| Formula | Space group | Case | Method | Remark | Result | experimental value |
|---|---|---|---|---|---|---|
| SnGeSi2O8 | C2 | -2% uniaxial deformation along [100] | GGA-PBE | - | computed smallest direct gap 3.328 eV | - |
| Cs2CrVF10 (cesium chromium vanadium fluoride) | Pmc2_1 | - | r²SCAN | - | largest spin moment on one atom 2.040 μB | - |
| cotunnite-type barium iodide | - | - | PBE+D3(BJ) | - | computed band gap 3.30 eV | - |
| SnPb2SeTe2 | Cm | - | GGA-PBE | doubtful: it includes the strain energy of another functional's geometry | formation energy -0.40 eV per atom | - |
| VRh2Sn intermetallic | I4/mmm | biaxial ε∥ = +1%, (001) plane | r²SCAN | - | density of states within about 0.2 eV of the Fermi level 0.679 states/eV per atom; mean Fermi velocity 3.134 10⁵ m/s; spin polarisation near the Fermi level 60.15 %; largest spin moment on one atom 1.767 μB; energy relative to the unstrained cell 2.046 meV/atom; mean in-plane stress, positive in tension 2.124 GPa | - |
| arsenic(III) iodide | - | sheet, biaxial strain ε∥ = +1% | HSE06@PBE | - | electron affinity 3.64 eV | - |
| Si3Ge2Sn | P3m1 | +3.6% biaxial strain in the (0001) plane, other dimensions held | DFT-LDA | - | lowest optical phonon at the zone centre (negative if imaginary) 58.40 cm⁻¹ | - |
| In2NAs | R3m | biaxial ε∥ = -3%, (11-20) plane | GGA-PBE | - | strain normal to the (11-20) plane 2.919 % | - |
| GeSiO4 | Cmmm | +3% shear strain between [001] and [010] | GGA-PBE | - | lowest optical phonon at the zone centre (negative if imaginary) 184.4 cm⁻¹; mean electronic relative permittivity 3.945; long-wavelength refractive index (mean over directions) 1.986 | - |
| corundum-type In2O3 | R-3c | - | HSE03 | - | computed band gap 2.71 eV | band gap = 3.0 eV (corundum type, approximate) |
| HfVO4 | R-3m | - | GGA-PBEsol | - | volume 9.6 Å³ per atom | - |
| Ba3TiSn2O9 (barium titanium tin oxide) | P-3m1 | - | SevenNet-l3i5 (machine-learned potential) | - | elastic constant C44 89.36 GPa | - |
| alpha-cobalt | P6_3/mmc | biaxial ε∥ = -2%, (0001) plane | GGA-PBE | doubtful | mean Fermi velocity 3.504 10⁵ m/s | - |
| TaMoC2 | P-6m2 | - | GGA-PBEsol | - | computed band gap 0.00 eV | - |
| WReSe4 (tungsten rhenium selenide) | P-6m2 | - | PBE+D3(BJ) | - | net magnetic moment 0.02 μB per atom | - |
| Cr2GeO4F2 | Pnma | on the lattice of V2GeO4F2 | r²SCAN | - | mean distance to the nearest neighbour 1.839 Å; mean distance from the Cr site to its 6 nearest neighbours 1.966 Å | - |